DFT results

amorphous InGaZnO4 with a low mass density of 5.53 g cm⁻³, O atom (neighbours Ga at 1.89 Å (which has 4 O), Ga at 1.90 Å (4 O), Ga at 1.97 Å (4 O); 3.83 Å from the defect) at an O vacancy (charge +2; the missing O was bonded to 2 In and 1 Ga; nearest metals In at 2.5 Å, Ga at 3.0 Å, In at 3.0 Å, Zn at 3.1 Å and In at 3.3 Å); LAK on r2SCAN geometries (remark: such values missed their lab check; a learned potential made the glass); ¹⁷O quadrupole coupling C_Q (eQV_zz/h): 5.55 MHz; electric field gradient asymmetry parameter: 0.08